DFT results

Task: estimate the DFT (r2SCAN) result for Hf2Ni2GaBi [I-42d, No. 122].
Answer: volume 18 Å³/atom

Q: What does rVV10 give for Hf2TiS5Se [Cm, No. 8]?
A: The volume is 22 Å³/atom.